Calculated properties

MACE-MPA-0 (machine-learned potential) predicts that InGaAlSbAs2 [C2, monoclinic] has a GH of 25.96 GPa, an E_Hill of 67.31 GPa, a maximum phonon frequency at Γ (simulation cell) of 315.5 cm^-1, an energy of mixing ΔE_mix (reference states: InGaAlSb3 and InGaAlAs3, both in space group Imm2) of 13.41 meV per atom, a Poisson's ratio (Voigt–Reuss–Hill average) of 0.296 and an empirical Vickers hardness estimate of 3.921 GPa.
r2SCAN+D3(BJ) predicts that a (11-20) slab of In2PAs [R3m, rhombohedral] (film thickness 8.6 Å) (remark: doubtful: it includes the strain energy of another functional's geometry) has a surface energy of 0.7 J m-2.